Simulation summary

Task: estimate the r2SCAN result for the (110) surface of UPt4Au (space group F-43m) (ending in half a plane of Pt over UPt2Au).
Answer: surface energy γ 1.69 J/m^2

Q: What does r²SCAN with HSE06 band edges give for tetrabasic lead sulfate (Pb5O4(SO4))?
A: The p-type pinning energy E_pin(p) − E_VBM is 0.98 eV.

Task: estimate the r²SCAN with HSE06 band edges result for orthorhombic barium bismuth oxide Ba2Bi2O7 (space group Imma, #74).
Answer: p-type pinning energy E_pin(p) − E_VBM 0.86 eV and depth of the n-type pinning level below E_C -1.47 eV

Q: What does r²SCAN with HSE06 band edges give for the Mg_Li defect in rhombohedral lithium tantalum oxide Li7TaO6 (space group R3, #146) (Wyckoff site 3a, (x, y, z) = (0, 0, 0), atomic chemical potentials minimizing the defect formation energy) (remark: further charges may be stable)?
A: The defect formation energy at the valence band maximum (q = +1) is -3.63 eV and the defect formation energy at the valence band maximum (q = 0) is 1.06 eV.

Task: estimate the r2SCAN result for the (100) facet of orthorhombic PbGaO(BO3) (space group Pnma, #62) (terminated by O (out of 3 O) over B, 2 O (out of 3 O) and O, from the bulk band edges).
Answer: valence band maximum below the vacuum level 7.29 eV

Q: What does r²SCAN+rVV10 give for the (001) facet of triclinic VO(S2O7)(SO4) (space group P-1, #2) (terminated by O over 2 O, from the bulk band edges) (remark: The electron affinity lies outside the usual range, so it may be wrong)?
A: The electron affinity (EA) is 9.04 eV.

Q: What does r²SCAN+rVV10 with HSE06 band edges give for the O_As defect in triclinic potassium aluminum arsenide K3AlAs2 (space group P-1, #2) (Wyckoff 2i, x = 0.37, y = 0.28, z = 0.65, growth conditions giving the defect its lowest formation energy) (remark: further charges may be stable)?
A: The defect formation energy at the valence band maximum (q = +1) is 0.08 eV and the defect formation energy at the valence band maximum (q = -1) is 2.65 eV.

Q: What does r2SCAN give for interstitial H (H_i) diffusion in zircon-type hafnium silicate (q=+1)?
A: The migration barrier along [0 0 1] is 0.38 eV and the migration barrier ΔE_m in all three dimensions (upper limit) is 0.80 eV.

Q: What does r²SCAN+rVV10 with HSE06 band edges give for Ga on Ge's site in GeS2 (space group P42/nmc) (in the growth that favours it most) (remark: further charges may be stable)?
A: The defect formation energy with E_F halfway between the VBM and CBM is 0.28 eV.

Q: What does r2SCAN give for orthorhombic holmium cobalt germanide Ho3Co2Ge3(010) surface (space group Cmcm, #63) (terminated by 2 Ho over 2 Ge)?
A: The shift of the outer Ho atoms toward the vacuum, relative to the slab midplane is -0.13 Å.

Task: estimate the r²SCAN with HSE06 band edges result for the V_Y defect in monoclinic yttrium carbodiimide (space group C2/m, #12) (remark: further charges may be stable).
Answer: transition level ε(2-/3-) measured from the VBM 1.84 eV and transition level ε(2-/3-) measured down from the CBM 1.73 eV

Task: estimate the r²SCAN+U result for the (100) surface of TiNbO4 (space group I41md) (ending in O over TiNbO2).
Answer: shift of the outer O atoms toward the vacuum, relative to the slab midplane -0.05 Å